## La3Li3Bi2Sb2 (space group I-4)
HSE12 results
calculated band gap: 0.8 eV

## GeSeTe (space group Pmm2, no. 25), two-dimensional structure, 5 monolayers
LDA results
density of states within about 0.2 eV of the Fermi level: 0.312 states/eV per atom

## TiSc3N4 (space group Cmmm, no. 65), neutral V(Sc) (site 2 of 2), 32-atom cell, μi = μi(pure element)
HSE06 results
remark: doubtful: it includes the strain energy of another functional's geometry
formation energy: 5.6 eV

## GaPdRuZr (space group I-4m2, no. 119), neutral V(Ru), 32-atom cell, μi = μi(pure element)
LDA results
remark: doubtful: it includes the strain energy of another functional's geometry
formation energy: 1.3 eV

## TiRuRhZn, (110) film, about 9 Å thick, with Co for the outermost Rh
HSE06 results
density of states within about 0.2 eV of the Fermi level: 0.484 states/eV per atom

## TlHgYMg (110) surface (space group F-43m, no. 216), thickness t = 7.6 Å
r2SCAN results
remark: doubtful: it includes the strain energy of another functional's geometry
surface energy: 0.7 J/m2

## PbThI6 (space group P-31c, no. 163)
PBEsol results
mean electronic relative permittivity: 5.799
long-wavelength refractive index (mean over directions): 2.408

## Sc2TaRh9 (space group P4/mmm), neutral Ta vacancy, 48-atom cell, from the pure elements
PBEsol results
formation energy: 5.0 eV